| Formula | Symmetry | System | Theory | Net spin moment of the cell [μB] | Largest spin moment on one atom [μB] |
|---|---|---|---|---|---|
| SO3 | P2_1/c, #14 | Cu on the S site, site fraction 1/8 | LDA+U | 3 | 1.133 |